Computed values

At the DFT-PBEsol level, rubidium chloride (RbCl2) (space group I4/mmm) (remark: without LO-TO splitting) shows a highest Γ-point phonon frequency of 356 cm^-1.

According to DFT-HSE06, RbBaSbCl6 (space group P312) (remark: without LO-TO splitting) has a highest Γ-point phonon frequency of 242 cm^-1.

According to PET-OMAD-S (machine-learned potential), Mg4ZnAl intermetallic (space group I422) (remark: without LO-TO splitting) has a highest Γ-point phonon frequency of 315 cm^-1.

According to DFT-HSE06, CaPd2Zn2 intermetallic (space group I4/mmm) (remark: without LO-TO splitting) has a highest Γ-point phonon frequency of 181 cm^-1.

According to r2SCAN+D4, La4O4TeS (space group Cmmm) ((100)-plane biaxial strain: +1.6%) (remark: without LO-TO splitting) has a highest Γ-point phonon frequency of 534 cm^-1.

According to rVV10, AlAsGeSe (space group P3m1) (remark: without LO-TO splitting) has a highest Γ-point phonon frequency of 389 cm^-1.

At the DFT-PBEsol level, strontium silver lead sulfide (SrAg2PbS4) (space group I-42m) (remark: without LO-TO splitting) shows a highest Γ-point phonon frequency of 317 cm^-1.

At the r2SCAN+D3(BJ) level, Sn3S5Se (space group P31m) (remark: without LO-TO splitting) shows a highest Γ-point phonon frequency of 336 cm^-1.

According to PET-OMat-S (machine-learned potential), GaAlAsBi (space group R3m) (remark: without LO-TO splitting) has a highest Γ-point phonon frequency of 336 cm^-1.

According to GFN1-xTB (tight binding), SiGe7 (space group I-42m) (remark: without LO-TO splitting) has a highest Γ-point phonon frequency of 304 cm^-1.

At the DFT-PBEsol level, indium aluminum phosphide (InAlP2) (space group I-42d) ((001)-plane biaxial strain: +1.5%) (remark: without LO-TO splitting) shows a highest Γ-point phonon frequency of 428 cm^-1.

At the DFT-PBEsol level, Cd2HgS3 (space group P-4m2) (remark: without LO-TO splitting) shows a highest Γ-point phonon frequency of 284 cm^-1.